We ran LAK on Cr2Ti3 (R-3m, #166) and found that its density of states within about 0.2 eV of the Fermi level is 0.667 states/eV per atom.
We ran rMS-RPBEl on Sn2AgTe3 (Immm, #71) (+3% [010] uniaxial strain, lateral dimensions fixed) and found that its density of states within about 0.2 eV of the Fermi level is 0.394 states/eV per atom, its energy relative to the unstrained cell is 6.556 meV/atom and its uniaxial stress, positive in tension is 2.418 GPa.
When TiIr2In (P4/mmm) is calculated with DFT (PBEsol), the density of states within about 0.2 eV of the Fermi level is 0.520 states/eV per atom, the mean Fermi velocity is 3.911 10⁵ m/s, the shear modulus (Hill average) is 92.53 GPa, the Young's modulus (Hill average) is 244.6 GPa, the elastic constant C11 is 314.2 GPa and the elastic constant C12 is 181.5 GPa.
We ran HSE06 hybrid DFT on L12 FePt3 (Pm-3m) (+1.6% biaxial strain in the (001) plane, other dimensions held) (remark: not the ground state) and found that its density of states within about 0.2 eV of the Fermi level is 0.333 states/eV per atom, its spin polarisation near the Fermi level is -25.76 %, its largest spin moment on one atom is 3.880 μB, its energy relative to the unstrained cell is 12.29 meV/atom and its mean in-plane stress, positive in tension is 7.983 GPa. As measured, unstrained FePt3 (Cu3Au type, Pm-3m) has an ordered moment of 3.3 μB (for Fe, 0 K, saturation moment).
When β-elemental tin (+1% [001] uniaxial strain, lateral dimensions fixed) is calculated with DFT (PBEsol), the density of states within about 0.2 eV of the Fermi level is 0.472 states/eV per atom, the mean Fermi velocity is 12.62 10⁵ m/s, the energy relative to the unstrained cell is 0.720 meV/atom and the uniaxial stress, positive in tension is 0.888 GPa.
We ran r2SCAN+rVV10 on NiW2B2 (Immm, #71) and found that its density of states within about 0.2 eV of the Fermi level is 0.287 states/eV per atom.
When CdSn2As2 (R-3m) (+3% shear strain between [11-20] and [1-100]) is calculated with DFT (PBEsol), the density of states within about 0.2 eV of the Fermi level is 0.283 states/eV per atom, the energy relative to the unstrained cell is 1.971 meV/atom and the shear stress is 0.887 GPa.
When CoTi5 (Cmmm, #65) is calculated with SOGGA, the density of states within about 0.2 eV of the Fermi level is 1.334 states/eV per atom.
When CoRhFeSi (F-43m, #216) (uniaxial strain ∥ [001]: +2%) is calculated with HSE12s, the density of states within about 0.2 eV of the Fermi level is 0.121 states/eV per atom, the spin polarisation near the Fermi level is 99.99 %, the largest spin moment on one atom is 3.697 μB, the energy relative to the unstrained cell is 2.650 meV/atom and the uniaxial stress, positive in tension is 3.522 GPa.
When InPdPt (C2/m, #12) is calculated with AM05, the density of states within about 0.2 eV of the Fermi level is 0.334 states/eV per atom.
When YPrO2 (R-3m, #166) is calculated with DFT-LDA, the density of states within about 0.2 eV of the Fermi level is 2.451 states/eV per atom, the mean Fermi velocity is 0.528 10⁵ m/s, the spin polarisation near the Fermi level is 92.48 % and the largest spin moment on one atom is 1.929 μB.
When Ta2Si (ditantalum silicide) (P-3m1, #164) (-3% (10-10) biaxial strain, out-of-plane dimension fixed) is calculated with DFT-LDA, the density of states within about 0.2 eV of the Fermi level is 0.423 states/eV per atom and the mean Fermi velocity is 5.469 10⁵ m/s.
When AuInSb2 (P3m1, #156) (fixed InGaSb2 cell) is calculated with BLYP, the density of states within about 0.2 eV of the Fermi level is 0.976 states/eV per atom and the mean Fermi velocity is 3.705 10⁵ m/s.
When Mo2BGa (P63/mmc, #194) is calculated with rev-vdW-DF2, the density of states within about 0.2 eV of the Fermi level is 0.519 states/eV per atom.
When In2ZnAg3 (P4/mmm, #123) is calculated with rMS-RPBEl, the density of states within about 0.2 eV of the Fermi level is 0.280 states/eV per atom.
When Ga2In2N3As (Pmm2, #25) ((010)-plane biaxial strain: +2.4%) is calculated with DFT (PBEsol), the density of states within about 0.2 eV of the Fermi level is 0.137 states/eV per atom, the energy relative to the unstrained cell is 12.07 meV/atom and the mean in-plane stress, positive in tension is 4.841 GPa.
When MoTi2ZrGe2 (P4mm, #99) is calculated with HSE06 hybrid DFT, the density of states within about 0.2 eV of the Fermi level is 0.451 states/eV per atom.
When NiZr2As4 (P-4m2, #115) is calculated with DFT (PBEsol), the density of states within about 0.2 eV of the Fermi level is 0.293 states/eV per atom, the shear modulus (Hill average) is 66.73 GPa, the Young's modulus (Hill average) is 171.6 GPa, the elastic constant C11 is 212.0 GPa, the elastic constant C12 is 98.36 GPa and the elastic constant C13 is 99.96 GPa.
We ran r2SCAN meta-GGA on Rh3AsP (I212121, #24) ((100)-plane biaxial strain: +1.6%) and found that its density of states within about 0.2 eV of the Fermi level is 0.474 states/eV per atom, its energy relative to the unstrained cell is 7.209 meV/atom and its mean in-plane stress, positive in tension is 4.830 GPa.
We ran r2SCAN+SOC on WV2Ta3 (Cmmm, #65) and found that its density of states within about 0.2 eV of the Fermi level is 1.260 states/eV per atom.
We ran DFT (PBEsol) on Sn8AuAg (C222, #21) and found that its density of states within about 0.2 eV of the Fermi level is 0.463 states/eV per atom.
When Heusler GaMnCo2 (uniaxial strain ∥ [111]: +4.5%) is calculated with r2SCAN meta-GGA, the density of states within about 0.2 eV of the Fermi level is 0.800 states/eV per atom, the mean Fermi velocity is 2.271 10⁵ m/s, the spin polarisation near the Fermi level is -3.56 %, the largest spin moment on one atom is 3.090 μB, the energy relative to the unstrained cell is 23.00 meV/atom and the uniaxial stress, positive in tension is 13.10 GPa. In experiments on unstrained GaMnCo2 (L21, Fm-3m), the ordered moment is 3 μB (for Mn).
When 1T-palladium diselenide (P-3m1, #164) is calculated with HSE06+D3(BJ), the density of states within about 0.2 eV of the Fermi level is 0.302 states/eV per atom and the mean Fermi velocity is 5.609 10⁵ m/s.
When ordered Zr0.25Ti0.75Si0.5Ge0.5 (Pm, #6) is calculated with DFT (PBEsol), the density of states within about 0.2 eV of the Fermi level is 0.375 states/eV per atom, the shear modulus (Hill average) is 85.31 GPa, the Young's modulus (Hill average) is 213.9 GPa, the Poisson's ratio (Hill average) is 0.254, the longitudinal speed of sound in a polycrystal is 6.714 km/s and the transverse speed of sound in a polycrystal is 3.856 km/s.